Calculated properties

Q: What does PET-OMat-S (machine-learned potential) give for ordered In0.5Al0.25Ga0.25Sb0.75As0.25 [Cm]?
A: The Debye temperature from elastic constants is 226.8 K.

Task: estimate the PBEsol result for spinel Zr3N4.
Answer: Debye temperature from elastic constants 533.8 K

Task: estimate the PBE result for ordered In0.5Ga0.5P [P3m1].
Answer: Debye temperature from elastic constants 340.3 K

Task: estimate the PBEsol result for ordered Cs0.5Li0.5TaO3 [Fm-3m].
Answer: Debye temperature from elastic constants 560.9 K